alpha-zinc pyrovanadate
functional: r²SCAN
minimum vertical gap E_g,dir of the model's initial r²SCAN bands: 2.90 eV